| Formula | System | Functional | Remark | min E_seg vs. interstitial solute in bulk Ir (E_seg < 0: segregation favored) [eV] |
|---|---|---|---|---|
| H at the Σ5 (310)[001] symmetric tilt grain boundary in fcc Ir | one solute atom per 0.94 nm² | RPBE | the same calculation in r2SCAN missed its lab check | -0.73 |